First-principles data

formula, symmetry, system, method, remark, result
kesterite ZnAg2GeS4, I-4, at the lattice parameters of Ag2ZnSiS4, HSE06, without LO-TO splitting, highest zone-center phonon frequency 397 cm-1
tetragonal magnesium rhodium boride (MgRh2B2), I4/mmm, -, TM, -, volume 11.5 Å³/atom